monoclinic SnSSe [Cm], (100) plane strained biaxially by +1.2% by PET-OMAD-S+D3(BJ) (machine-learned potential) -> strain energy per atom 1.557 meV atom⁻¹, mean in-plane normal stress in the tension-positive convention 0.897 GPa
rhombohedral NaOH [R3m], [0001], [112̄0] shear strain component = +1.5% by PET-OMat-S (machine-learned potential) -> strain energy per atom 0.166 meV atom⁻¹, shearing stress 0.338 GPa